Computed values

When Zr3TaCo8 in R3m is calculated with r²SCAN, the plasma frequency is 2.54 eV, the rms Fermi velocity is 2.15 ×10⁵ m/s, the resistivity times mean free path is 17.8 ×10⁻¹⁶ Ω m², the lowest plasma frequency is 2.24 eV, the highest plasma frequency is 2.68 eV and the resistivity times mean free path along best axis is 16.1 ×10⁻¹⁶ Ω m².